- SrNiLiGa in R3m, rhombohedral: PBEsol (remark: without LO-TO splitting) highest-frequency Γ mode without LO–TO splitting 408 cm⁻¹